Calculated properties

Crystal	Symmetry	Theory	Volume [Å³/atom]
RbKZrCl₆	I4̄, No. 82	HSE06	31.0